{"formula": "VMo3Ru12", "sg": "Imm2", "xc": "r2SCAN", "average volume per atom [Å³ per atom]": 14}